formula & space group & theory & mean electron mass [m_e] \\
\hline
TeS$_{2}$ & C2, no. 5 & r2SCAN+rVV10 & 0.88 \\
SrCu(SeO4)2 & P-1 & DFT (r2SCAN) & 44.00 \\
potassium bismuth tin selenide (K$_{2}$Bi$_{2}$SnSe$_{6}$) & P$\bar{3}$1m, no. 162 & r2SCAN+rVV10 & 0.71 \\
SbOF3 & Immm & r2SCAN+rVV10 & 0.54 \\
potassium rhenium bromide (K$_{2}$ReBr$_{6}$) & C2/m, no. 12 & r2SCAN+rVV10 & 1.70 \\
PrBi$_{2}$O$_{4}$I & P4/mmm, no. 123 & DFT (r2SCAN) & 0.25 \\
lithium copper chloride (Li$_{2}$CuCl$_{4}$) & C2/m, no. 12 & DFT (r2SCAN) & 33.00 \\
PdH6C4O4 & P21/m & r2SCAN+rVV10 & 11.00 \\
C$_{10}$H$_{6}$F$_{2}$N$_{4}$ & P$\bar{1}$, no. 2 & r2SCAN+rVV10 & 6.30 \\
Rb2PoSe4 & C2/m & r2SCAN+rVV10 & 0.51 \\
Cs$_{2}$LiCo(CN)$_{6}$ & Fm$\bar{3}$m, no. 225 & DFT (r2SCAN) & 18.00 \\
zinc indium gallium oxide (Zn$_{4}$InGaO$_{7}$) & P6$_{3}$/mmc, no. 194 & DFT (r2SCAN) & 0.23 \\
InSiTe$_{3}$ & P$\bar{3}$1m, no. 162 & r2SCAN+rVV10 & 0.35 \\
Sr$_{2}$SiO$_{3}$Cl$_{2}$ & I4/m, no. 87 & DFT (r2SCAN) & 0.48 \\
sodium samarium thulium sulfide (Na$_{3}$Sm$_{2}$TmS$_{6}$) & C2/m, no. 12 & DFT (r2SCAN) & 0.56 \\
thallium promethium actinium selenide (Tl$_{3}$PmAc$_{2}$Se$_{6}$) & C2/m, no. 12 & r2SCAN+rVV10 & 0.83 \\